Within HSE06+D3(BJ), gamma-InSe (R3m) (remark: doubtful: it includes the strain energy of another functional's geometry) is found to have an energy relative to the P63/mmc phase of -1.64 meV atom⁻¹.